Calculated properties

r2SCAN predicts that CaZnO₂ (space group Pnma) has a Zn quadrupolar coupling magnitude of 17.7 MHz and a highest zero-field quadrupole resonance frequency of the Zn nuclei of 4.87 MHz.